DFT results

Calculations on cubic elemental ruthenium (Fm-3m, no. 225) (under uniaxial strain perpendicular to (111), in-plane lattice parameters fixed) with PBEsol (remark: past the first instability in r2SCAN) yield a true tensile stress σ at ε = 6% of 32.6 GPa, a true tensile stress σ at ε = 9% of 43.1 GPa, a true tensile stress σ at ε = 12% of 50.2 GPa, a true tensile stress σ at ε = 15% of 54.5 GPa, a true tensile stress σ at ε = 18% of 56.5 GPa and a true tensile stress σ at ε = 21% of 56.7 GPa. With r2SCAN, we obtain for an In atom (with a share of the trapped electrons; neighbours O at 2.18, 2.21, 2.25 and 2.56 Å; nearest metal In at 3.06 Å; 3.71 Å from the defect) at interstitial H (charge -1; as a hydroxyl; nearest metals Ga at 2.4 Å, In at 2.8 Å, Ga at 2.9 Å, Ga at 3.1 Å and Ga at 3.4 Å) in a-In-Ga-O (cation ratio In:Ga = 1:2) (remark: not checked against measurements; a learned potential made the glass; metals trap two of the electrons, and in HSE06 such forms are almost never as stable as charge +1; without the cell's charged background, about 0.2 eV higher per unit of positive charge; with the core hole its sign may differ) an initial-state contribution to the In 1s binding energy shift from the average over In atoms in the defect-free film of 0.24 eV and an In 1s binding energy shift without final-state effects, relative to the same atom in the absence of the defect of 0.06 eV. Calculations on the etch step *W + *OH + HCl(g) → *W-Cl + H2O(g) (HCl turning OH into H2O; once the site has reacted with 1 HCl) on clean m-WO<sub>3</sub>(001) (1.08 nm^2 surface supercell) with r2SCAN+rVV10 yield a length of the W–Cl bond formed in the reaction, in the product geometry of 2.38 Å. Calculations on a W-for-Hf substitution complexed with a vacant O site in monoclinic hafnium dioxide (P2<sub>1</sub>/c, no. 14) (charge -1, spin 3/2, on the O site with 3 Hf at a mean 2.08 Å, about C1 symmetry, nucleus: O with 1 W at 2.13 Å and 3 Hf at 2.13 to 2.21 Å, 2.13 Å from the atom with the most spin) with r2SCAN on HSE06 geometries (remark: in a test radical the isotropic part was over 25% off the all-electron value) yield an a<sub>iso</sub>(¹⁷O) of -6.66 MHz and an axial component of the ¹⁷O hyperfine tensor, (A∥ − A<sub>iso</sub>)/2 of 2.49 MHz. With rev-vdW-DF2, we obtain for the band of the bend of OH bonded to Si (the 2nd highest in wavenumber of 3 such; one mode per cell) at the reacting site before the step O-H* + SiMe3(OMe) → O-SiMe2(OMe)* + CH4 on amorphous SiO<sub>2</sub> with a surface OH density of 4.1 nm⁻² (supercell cross-section 1.5 nm²) (remark: such values missed their lab check in r2SCAN+rVV10; one small patch, and a learned potential made the glass) a ν̃_harm of 912 cm^-1. Calculations on a surface S atom (bonded to H and Zn, and to O of the adsorbate; donating an H bond to S; 0.2 Å below the adsorbate-free surface's top heavy atom) beside reacted atomic O (turned into OH (with H from the slab, on S)) on zinc-blende ZnS(110) surface with one H<sub>2</sub>S for every top-layer Zn, a third of them dissociated into SH and H (adsorption density 0.82 nm⁻²) with HSE06 ΔSCF on r2SCAN+rVV10 geometries (remark: its lab check passed, but had no case like this; the surface is metastable, as it has a lower form; other products may be lower; less sure, as electrons probably drifted into a level that the hole pulls down) yield an E<sub>B</sub>(S 2p3/2) (adsorbate-free surface E<sub>vac</sub> = 0, calibrated to one experimental line) of 169.65 eV and a sulfur 2p3/2 core-electron binding energy shift (ΔCEBE) from the same level in the substrate of 3.29 eV. Calculations on the reaction Ir(CH2CHCH2)(CO)3(g) + 1/4 O2(g) → Ir(s) + CH2CCH2(g) + 3 CO(g) + 1/2 H2O(g) with r2SCAN+rVV10//rev-vdW-DF2 (remark: this method missed its lab check, putting depositions too far uphill) yield an electronic contribution to the reaction energy of 2.28 eV, a ΔG at 200 °C with each gas at 1 bar of -0.20 eV, a ΔG at 300 °C with each gas at 1 bar of -0.67 eV and a ΔG at 400 °C with each gas at 1 bar of -1.13 eV. Calculations on hexagonal zinc monoxide (P6<sub>3</sub>mc, no. 186) (wurtzite-type, equal biaxial tensile strain parallel to (10-10), out-of-plane lattice parameter optimized) with r2SCAN yield a bond distance r_Zn–O (bond with the largest elongation, ε<sub>biaxial</sub> = 0%) of 1.982 Å, a bond distance r_Zn–O (bond with the largest elongation, ε<sub>biaxial</sub> = 0.8%) of 1.986 Å, a bond distance r_Zn–O (bond with the largest elongation, ε<sub>biaxial</sub> = 2%) of 1.994 Å, a bond distance r_Zn–O (bond with the largest elongation, ε<sub>biaxial</sub> = 4%) of 2.012 Å, a bond distance r_Zn–O (bond with the largest elongation, ε<sub>biaxial</sub> = 6%) of 2.034 Å and a bond distance r_Zn–O (bond with the largest elongation, ε<sub>biaxial</sub> = 8%) of 2.061 Å.